Relaxed structures from a DFT study of the reaction SiH2I2* → SiHI2* + H* on Ni-terminated δ-Ni2Si(100) (axes b < a < c) precovered with 2.9 PF3 per nm²

They can include metastable forms and reference structures, such as a clean host or a free molecule. Learned potentials proposed many of the starting structures, and made any amorphous part.

A slab (F9Ni48P3Si24), relaxed in rev-vdW-DF2 with the first 32 atoms held:
84
Lattice="10.2355 0 0 -0.551 10.2207 0 0 0 25" pbc="T T F"
Ni 0.311 1.679 6
Ni 7.85 4.234 6
Ni 5.154 6.789 6
Ni 2.457 9.344 6
Ni 4.737 0.949 6.646
Ni 2.041 3.504 6.646
Ni 9.58 6.059 6.646
Ni 6.883 8.614 6.646
Si 9.008 0.055 6.872
Si 6.311 2.61 6.872
Si 3.615 5.165 6.872
Si 0.918 7.72 6.872
Si 2.542 1.332 7.232
Si -0.155 3.887 7.232
Si 7.384 6.443 7.232
Si 4.687 8.998 7.232
Ni 8.507 2.226 7.459
Ni 5.81 4.782 7.459
Ni 3.114 7.337 7.459
Ni 0.417 9.892 7.459
Ni 6.777 0.401 8.104
Ni 4.081 2.956 8.104
Ni 1.384 5.511 8.104
Ni 8.923 8.067 8.104
Ni 0.762 2.154 8.508
Ni 8.3 4.709 8.508
Ni 5.604 7.264 8.508
Ni 2.907 9.819 8.508
Ni 9.268 0.329 9.154
Ni 6.571 2.884 9.154
Ni 3.874 5.439 9.154
Ni 1.178 7.994 9.154
Si 5.01 1.221 9.309
Si 2.305 3.788 9.321
Si 9.838 6.337 9.321
Si 7.142 8.89 9.341
Si 6.047 5.034 9.719
Si 8.721 2.467 9.799
Si 3.336 7.56 9.806
Si 0.653 10.142 9.786
Ni 2.807 1.609 9.894
Ni 0.071 4.126 9.908
Ni 7.617 6.69 9.909
Ni 4.915 9.23 9.913
Ni 7.21 0.815 10.536
Ni 9.329 8.518 10.528
Ni 1.767 5.94 10.574
Ni 4.592 3.491 10.713
Ni 0.347 1.72 11.049
Ni 7.749 4.255 11.09
Ni 5.179 6.711 11.063
Ni 2.493 9.38 11.056
Ni 4.727 0.929 11.515
Ni 2.035 3.49 11.539
Ni 9.535 5.996 11.531
Ni 6.824 8.568 11.566
Si 2.501 1.298 12.166
Ni 8.476 2.184 12.226
Si 6.239 2.56 12.242
Si -0.179 3.855 12.223
Si 7.354 6.405 12.204
Ni 3.082 7.298 12.228
Si 0.837 7.634 12.187
Si 4.654 8.967 12.242
Ni 0.372 9.851 12.225
Si 3.545 5.076 12.266
Si 8.365 10.181 12.279
Ni 5.778 4.794 12.713
Ni 6.715 0.363 12.881
Ni 8.875 8.002 12.86
Ni 4 2.817 13.034
Ni 1.332 5.469 12.966
P 6.093 5.309 14.712
P 3.949 2.087 14.992
P 1.092 5.557 15.027
F 6.018 6.83 15.141
F 3.417 0.614 15.221
F 7.478 4.941 15.376
F 0.056 6.609 15.598
F 5.304 1.925 15.793
F 0.577 4.297 15.821
F 5.156 4.761 15.86
F 2.312 5.929 15.955
F 3.093 2.788 16.115
